Q: What does mBEEF give for a neutral sulfur vacancy (next to 2 Re and 1 V) in MoReV₂S₈ (Pmm2, No. 25) (24 atoms per supercell)?
A: The density of states within about 0.4 eV of the Fermi level is 0.372 states/eV per atom.

Q: What does r²SCAN give for a neutral titanium antisite on the hafnium site in TiHfN (C2/m, No. 12) (36 atoms per supercell)?
A: The density of states within about 0.4 eV of the Fermi level is 0.637 states/eV per atom.

Q: What does HSE give for neptunium monoxide (NpO) (Fm3̄m, No. 225) (remark: doubtful)?
A: The density of states within about 0.4 eV of the Fermi level is 0.449 states/eV per atom and the spin polarisation near the Fermi level is 32.09 %.

Task: estimate the GGA-PBEsol result for a fluorine-on-nitrogen substitution (site 1 of 3) in CrTi₄C₂N₃ (R3m, No. 160) (substitution level 1/12).
Answer: density of states within about 0.4 eV of the Fermi level 0.354 states/eV per atom, spin polarisation near the Fermi level 2.07 % and largest spin moment on one atom 2.050 μB

Task: estimate the r²SCAN result for a silver-on-aluminum substitution in AlTi₂C MAX phase (P6₃/mmc, No. 194) (substitution level 1/8).
Answer: density of states within about 0.4 eV of the Fermi level 0.455 states/eV per atom

Q: What does r2SCAN+D3(BJ) give for a neutral In vacancy in Zr8In2C3N3 (P-3m1) (48-atom cell)?
A: The density of states within about 0.4 eV of the Fermi level is 0.328 states/eV per atom.

Q: What does LDA give for Cd substituting for Mg (site 2 of 2) in Mg4ScSe5 (I4/mmm) (1 in 20)?
A: The density of states within about 0.4 eV of the Fermi level is 0.254 states/eV per atom.

Q: What does r²SCAN give for a neutral platinum antisite on the tin site in ordered PtGe₀.₅Sn₀.₅ (Pmmn, No. 59) (32 atoms per supercell)?
A: The density of states within about 0.4 eV of the Fermi level is 0.390 states/eV per atom.

Task: estimate the GGA-PBEsol result for a fluorine-on-carbon substitution in cubic titanium carbide (substitution level 1/27).
Answer: density of states within about 0.4 eV of the Fermi level 0.200 states/eV per atom

Task: estimate the r²SCAN result for neutral interstitial boron in SnAlCu₁₄ (Amm2, No. 38) (48 atoms per supercell).
Answer: density of states within about 0.4 eV of the Fermi level 0.280 states/eV per atom

Q: What does revTPSS give for AlW₂V₃ (P4/mmm, No. 123)?
A: The density of states within about 0.4 eV of the Fermi level is 0.839 states/eV per atom.

Q: What does GGA-PBEsol give for a neutral nickel vacancy in NiRh₂Ta (P4/mmm, No. 123) (32 atoms per supercell)?
A: The density of states within about 0.4 eV of the Fermi level is 0.705 states/eV per atom.

Task: estimate the r²SCAN result for a neutral Ga interstitial in Mg2GaGe (P21/m) (32-atom cell).
Answer: density of states within about 0.4 eV of the Fermi level 0.256 states/eV per atom

Q: What does HSEsol+SOC give for a neutral molybdenum vacancy (site 1 of 2) in Mo₂WTaN₄ (C2, No. 5) (24 atoms per supercell)?
A: The density of states within about 0.4 eV of the Fermi level is 0.249 states/eV per atom.

Q: What does r²SCAN give for Ga₅CrTi₆ (Immm, No. 71)?
A: The density of states within about 0.4 eV of the Fermi level is 0.736 states/eV per atom.

Task: estimate the vdW-DF-cx result for HfTiNi (Pnma).
Answer: density of states within about 0.4 eV of the Fermi level 0.976 states/eV per atom

Task: estimate the OFR2 result for SnZn₅La₂ (P2₁/m, No. 11).
Answer: density of states within about 0.4 eV of the Fermi level 0.473 states/eV per atom

Task: estimate the r²SCAN result for a boron-on-carbon substitution (next to 3 Ti and 3 V) in Al₂VTi₄C₃ (R3̄m, No. 166) (substitution level 1/12).
Answer: density of states within about 0.4 eV of the Fermi level 0.364 states/eV per atom

Q: What does r2SCAN+D3(BJ) give for GaIn₆N₂As₅ (R3m, No. 160)?
A: The density of states within about 0.4 eV of the Fermi level is 0.095 states/eV per atom.

Q: What does r²SCAN give for Zr substituting for Sc in Sc2FeRh5B2 (P4/mbm) (1 in 8)?
A: The density of states within about 0.4 eV of the Fermi level is 0.364 states/eV per atom, the spin polarisation near the Fermi level is -19.63 %, the net spin moment of the cell is 18.48 μB and the largest spin moment on one atom is 3.496 μB.

Task: estimate the r²SCAN result for a cadmium-on-silver substitution in Ag₂AuCa₄ (R3̄m, No. 166) (substitution level 1/8).
Answer: density of states within about 0.4 eV of the Fermi level 0.666 states/eV per atom

Q: What does GGA-PBEsol give for a tungsten-on-molybdenum substitution (site 3 of 3) in Mo₅Nb₆Ge (C2/m, No. 12) (substitution level 1/10)?
A: The density of states within about 0.4 eV of the Fermi level is 0.628 states/eV per atom.

Q: What does r2SCAN+D3(BJ)-ATM give for YB (R3̄m, No. 166)?
A: The density of states within about 0.4 eV of the Fermi level is 0.698 states/eV per atom.

Task: estimate the r²SCAN result for a germanium-on-arsenic substitution (site 3 of 3) in NiRh₃La₂As₄ (P4̄m2, No. 115) (Ge doping level: 6.25%).
Answer: density of states within about 0.4 eV of the Fermi level 0.607 states/eV per atom

Q: What does rev-vdW-DF2 give for a neutral tantalum antisite on the tellurium site in TaZrSe₂Te₂ (P3̄m1, No. 164) (24 atoms per supercell)?
A: The density of states within about 0.4 eV of the Fermi level is 0.475 states/eV per atom.

Task: estimate the HISS result for AlPt₆Mg₅ (Immm, No. 71).
Answer: density of states within about 0.4 eV of the Fermi level 0.178 states/eV per atom

Task: estimate the r²SCAN result for a zinc-on-aluminum substitution (site 2 of 4) in Al₈WHf₃ (R3m, No. 160) (substitution level 1/32).
Answer: density of states within about 0.4 eV of the Fermi level 0.427 states/eV per atom

Task: estimate the mBEEF result for a neutral nickel vacancy in SnNi₂Sb (P6̄m2, No. 187) (32 atoms per supercell).
Answer: density of states within about 0.4 eV of the Fermi level 0.477 states/eV per atom

Q: What does LDA give for a gallium-on-germanium substitution in Ir₇Sc₄Ge₆ (Im3̄m, No. 229) (substitution level 1/12)?
A: The density of states within about 0.4 eV of the Fermi level is 0.433 states/eV per atom.

Task: estimate the LDA result for Al₂Ag₂Co (Fmmm, No. 69).
Answer: density of states within about 0.4 eV of the Fermi level 0.831 states/eV per atom, spin polarisation near the Fermi level -55.67 % and largest spin moment on one atom 1.609 μB

Task: estimate the r2SCAN+rVV10 result for a neutral silver vacancy (13-fold site) in SnAg₂ (P6̄2m, No. 189) (27 atoms per supercell).
Answer: density of states within about 0.4 eV of the Fermi level 0.302 states/eV per atom

Task: estimate the vdW-DF2 result for Co₃Cr (Pm3̄m, No. 221).
Answer: density of states within about 0.4 eV of the Fermi level 1.795 states/eV per atom and largest spin moment on one atom 0.000 μB